First-principles data

| Compound | Symmetry | Theory | net magnetic moment μ [μB/atom] |
|---|---|---|---|
| LiY4Sn4 | P21/c | PBE | 0.0 |
| V2H | P4/nmm | PBE | 0.0 |
| ScCaTlF6 | F-43m | r²SCAN0 | 0.0 |
| CaBe2Ge2-type Ir2CeSi2 | - | r2SCAN | 0.0 |
| tavorite-type FeSO4F | C2/c | PBE | 0.0 |
| Cs2CuVTe4 | Fddd | PBE | 0.0 |
| Al5NiSc3 | P-62m | r2SCAN | 0.0 |
| Bi2K3Br9 | R32 | r²SCAN+rVV10 | 0.0 |